DFT results

- tetragonal Sc-Pd-In compound Sc4PdIn3 (space group P4/mmm): r2SCAN formation energy -0.65 eV/atom
- orthorhombic scandium zinc nitride (Sc3ZnN) (space group Cmcm): PBEsol formation energy -0.97 eV/atom
- tetragonal calcium nickel silicide (CaNiSi3) (space group I4mm): BEEF-vdW (remark: doubtful: it includes the strain energy of another functional's geometry) formation energy -0.43 eV/atom
- LiCuAg2ZrSe4 (space group P-42m): PBEsol formation energy -0.69 eV/atom